DFT results

crystal, symmetry, functional, result
tetragonal SnBa4P, P4/mmm, r²SCAN, Fermi-level DOS including spin-orbit effects 0.28 per eV per atom
cubic SnAuAgCa, F-43m, r²SCAN, unscreened Drude plasma energy 5.60 eV; first (lowest) plasmon energy 11.60 eV; LSPR quality factor −ε′/ε″ (λ = 633 nm) 1.4; solar absorptivity of the opaque material 30 %; daylight transmission at 10 nm thickness 30 %; average interband contribution to Im(ε) in the 800–2500 nm range 28